Relaxed structures from a DFT study of the aqueous cleavage of the Ge-Si bond of GeH2(OH)-SiH3 (a cluster model of SiGe) by HF2⁻ with NH4⁺; 3 further explicit waters, its parts already together

They can include metastable forms and fragments. Learned potentials proposed many of the starting structures.

The reactants' complex (2 F, 1 Ge, 17 H, 1 N, 4 O and 1 Si atoms, singlet), relaxed in B3LYP-D4 in a continuum of water:
26
pbc="F F F"
O -2.061 -0.067 0.439
Ge -2.365 0.546 -1.264
Si -0.751 2.246 -1.763
F -0.818 -2.426 0.419
F 0.597 -2.657 2.223
N 1.811 -0.138 1.887
O 2.652 -0.292 -0.812
O 0.608 -1.844 -1.755
O -0.46 1.535 1.895
H -1.611 -0.948 0.43
H -2.273 -0.679 -2.195
H -3.81 1.083 -1.225
H -0.863 2.619 -3.197
H 0.62 1.747 -1.496
H -1.001 3.451 -0.932
H -0.064 -2.567 1.396
H 2.554 0.145 2.532
H 1.472 -1.087 2.132
H 2.175 -0.152 0.905
H 1.007 0.531 1.95
H 1.909 -0.822 -1.202
H 2.571 0.583 -1.22
H 0.005 -1.369 -2.348
H 0.056 -2.074 -0.967
H -0.861 1.684 2.765
H -1.101 0.952 1.405

The products' complex (2 F, 1 Ge, 17 H, 1 N, 4 O and 1 Si atoms, singlet), relaxed in B3LYP-D4 in a continuum of water:
26
pbc="F F F"
O 2.431 -0.109 -0.192
Ge 1.307 1.083 -1.007
Si -2.796 0.292 -2.293
F 0.71 -0.366 -2.182
F 1.985 2.423 0.221
N 1.21 -0.539 2.334
O -0.334 -2.494 -1.006
O -1.257 -1.56 1.388
O 1.126 2.283 2.737
H 2.421 -0.944 -0.688
H -0.09 1.201 -0.402
H 1.857 1.851 -2.209
H -2.584 0.112 -0.837
H -1.989 1.435 -2.782
H -2.41 -0.945 -3.014
H -4.234 0.57 -2.543
H 1.658 -1.114 3.053
H 1.109 0.445 2.663
H 0.272 -0.929 2.085
H 1.79 -0.515 1.467
H -1.043 -2.831 -1.574
H 0.033 -1.712 -1.489
H -0.971 -1.899 0.501
H -1.863 -0.831 1.185
H 0.244 2.681 2.781
H 1.42 2.413 1.803

An intermediate (2 F, 1 Ge, 17 H, 1 N, 4 O and 1 Si atoms, singlet), relaxed in B3LYP-D4 in a continuum of water:
26
pbc="F F F"
O 2.062 -0.935 1.493
Ge 0.329 0.508 1.979
Si -1.277 -1.258 1.945
F -1.025 1.844 2.322
F 1.967 -1.489 -0.968
N 1.748 0.945 -1.977
O -2.369 2.251 0.025
O -0.558 -1.83 -1.561
O -1.063 0.867 -2.01
H 2.071 -1.757 2.008
H 1.119 0.786 3.262
H 0.835 1.197 0.712
H -2.333 -0.945 0.951
H -0.664 -2.572 1.636
H -1.9 -1.319 3.293
H 2.034 -1.21 0.518
H 2.164 1.653 -1.364
H 2.146 1.04 -2.916
H 1.935 -0.025 -1.591
H -1.018 -0.096 -1.804
H -1.926 2.128 0.897
H -3.273 1.927 0.157
H 0.412 -1.763 -1.343
H -0.596 -2.316 -2.397
H -1.525 1.296 -1.253
H 0.707 1.076 -2.013

An intermediate (2 F, 1 Ge, 17 H, 1 N, 4 O and 1 Si atoms, singlet), relaxed in B3LYP-D4 in a continuum of water:
26
pbc="F F F"
O 1.788 -2.507 2.204
Ge 0.955 -0.937 1.482
Si -1.1 -1.732 0.569
F 0.017 1.086 0.483
F 2.503 -4.205 0.65
N 0.561 0.827 -2.109
O -2.407 1.876 -0.158
O 1.693 2.941 1.34
O -2.165 1.152 -2.791
H 1.262 -2.914 2.911
H 0.899 -0.067 2.745
H 2.092 -0.587 0.517
H -1.123 -1.497 -0.896
H -1.247 -3.191 0.818
H -2.246 -1.026 1.195
H 2.189 -3.492 1.312
H 1.203 1.536 -2.476
H 0.931 -0.104 -2.326
H 0.45 0.936 -1.065
H -0.386 0.943 -2.538
H -1.514 1.576 0.158
H -3.044 1.345 0.344
H 2.387 2.455 1.81
H 1.067 2.24 1.031
H -2.361 1.44 -1.863
H -2.404 1.907 -3.348

An intermediate (2 F, 1 Ge, 17 H, 1 N, 4 O and 1 Si atoms, singlet), relaxed in B3LYP-D4 in a continuum of water:
26
pbc="F F F"
O 1.404 -1.092 -0.454
Ge 0.734 -2.555 -1.216
Si 1.28 -1.23 2.791
F -1.065 -2.342 -1.081
F 1.204 2.826 0.269
N -0.892 1.476 1.472
O -2.177 0.128 -0.678
O 1.405 1.333 -1.543
O -0.981 1.497 -2.737
H 1.397 -1.132 0.577
H 1.001 -3.819 -0.405
H 1.011 -2.497 -2.712
H 0.893 -2.52 3.503
H 2.419 -0.817 3.714
H 0.203 -0.347 3.434
H 0.547 1.392 -2.054
H -0.117 2.046 1.069
H -1.391 0.97 0.707
H -1.549 2.086 1.969
H -1.06 0.983 -3.555
H -3.143 0.059 -0.628
H -1.849 -0.791 -0.778
H 1.419 0.412 -1.152
H 1.315 2.139 -0.584
H -1.51 1.001 -2.065
H -0.497 0.79 2.136
